Formula & Space group & Case & Functional & Result \\
\hline
LaSr2SbO6 & P21/c & temperature: 300 & Boltzmann equation in PET-MAD, on a structure that the potential relaxed and DFT didn't & coherence fraction κC/κL at 300 K (MLIP, BTE) 21 %; fraction of the scattering of heat-carrying phonons arising from four-phonon (4ph) processes at 300 K in a Boltzmann transport calculation with a machine learning interatomic potential (MLIP) 8 %; thermal-conductivity-weighted median phonon mean free path at 300 K from the BTE with a machine-learning interatomic potential 11.0 nm \\
Ca2CuNSe & P4/mmm & temperature: 300 & Boltzmann equation in PET-MAD, on a structure that the potential relaxed and DFT didn't & coherence fraction κC/κL at 300 K (MLIP, BTE) 2 %; fraction of the scattering of heat-carrying phonons arising from four-phonon (4ph) processes at 300 K in a Boltzmann transport calculation with a machine learning interatomic potential (MLIP) 16 %; thermal-conductivity-weighted median phonon mean free path at 300 K from the BTE with a machine-learning interatomic potential 11.6 nm \\
rhombohedral AlLaO3 & - & temperature: 300, grain: 20 & Boltzmann equation in PET-MAD, on a structure that the potential relaxed and DFT didn't & coherence fraction κC/κL at 300 K (MLIP, BTE) 7 %; fraction of the scattering of heat-carrying phonons arising from four-phonon (4ph) processes at 300 K in a Boltzmann transport calculation with a machine learning interatomic potential (MLIP) 7 %; thermal-conductivity-weighted median phonon mean free path at 300 K from the BTE with a machine-learning interatomic potential 5.0 nm; orientationally averaged lattice thermal conductivity κ_lat with grain-boundary scattering (d = 20 nm, T = 300 K, ML potential, BTE) 7.52 W/(m K) \\
LuLaSe3 & Pnma & temperature: 300 & Boltzmann equation in PET-MAD, on a structure that the potential relaxed and DFT didn't & coherence fraction κC/κL at 300 K (MLIP, BTE) 11 %; fraction of the scattering of heat-carrying phonons arising from four-phonon (4ph) processes at 300 K in a Boltzmann transport calculation with a machine learning interatomic potential (MLIP) 9 %; thermal-conductivity-weighted median phonon mean free path at 300 K from the BTE with a machine-learning interatomic potential 18.6 nm \\